{"formula": "hexagonal Fe3Sn", "xc": "SCAN", "density of states within about 0.2 eV of the Fermi level [states/eV per atom]": 0.576, "spin polarisation near the Fermi level [%]": -30.27, "largest spin moment on one atom [μB]": 2.684, "measured": "ordered moment 2.27 μB (D0_19, for Fe, 77 K)"}